formula & space group & method & remark & formation energy [eV/atom] \\
\hline
TaNb2W2Mo intermetallic & Amm2 & SCAN+rVV10 & doubtful: it includes the strain energy of another functional's geometry & -0.09 \\
Hf6PdSb (hafnium palladium antimonide) & Pm-3 & r²SCAN-L & - & -0.24 \\
BiGa2AlN4 (bismuth gallium aluminum nitride) & Ama2 & WC & doubtful: it includes the strain energy of another functional's geometry & -0.25 \\
ordered Hf0.25Ti1.75CN & R3m & mBEEF & doubtful: it includes the strain energy of another functional's geometry & -1.41 \\
Ta2AuAl intermetallic & P4mm & MACE-MPA-0 (machine-learned potential) & - & -0.17 \\
La3Cu4P4O2 & I4/mmm & GGA-PBEsol & - & -1.48 \\
Ba3Au2Ge4 (barium gold germanide) & C2/m & HSE & doubtful: it includes the strain energy of another functional's geometry & -0.65 \\
K2PdF3Br & Amm2 & r²SCAN+D3(BJ) & - & -2.17 \\
ordered Cs1.5Rb0.5CaH4 & Amm2 & HSE & - & -0.37 \\
ordered CdSnAs1.5P0.5 & Fmm2 & SevenNet-0 (machine-learned potential) & - & -0.14 \\
RhNi3Se8 & P-3m1 & r²SCAN+rVV10 & - & -0.38 \\
TaVSi & P4/nmm & r²SCAN & - & -0.63 \\
ordered InTa0.5Nb0.5O4 & P2 & MACE-MPA-0 (machine-learned potential) & - & -2.44 \\
BaMg2AgIn intermetallic & I4mm & rVV10 & doubtful: it includes the strain energy of another functional's geometry & -0.26 \\
IrCo2Ag intermetallic & R-3m & vdW-DF-cx & doubtful: it includes the strain energy of another functional's geometry & 0.19 \\
PdSnS (palladium tin sulfide) & Pca21 & r²SCAN & - & -0.55 \\